Computed values

Calculations on neutral aluminum on the tantalum site (site 3 of 3) in Al2C2CrTa3 (space group P3m1, #156) (32-atom cell) with DFT (r2SCAN) yield an average displacement of first-nearest-neighbor atoms away from the defect site of -0.023 Å and a max. displacement of host atoms of 0.037 Å.